DFT results

When a Zr-on-Ge antisite (Zr_Ge) in Zr3GeO8 [I-42m] (in the growth that favours it most) is calculated with r2SCAN with HSE06 band edges (remark: further charges may be stable), the formation energy with Fermi level at valence band top (charge +2) is -0.53 eV and the formation energy with Fermi level at valence band top (charge 0) is 0.75 eV.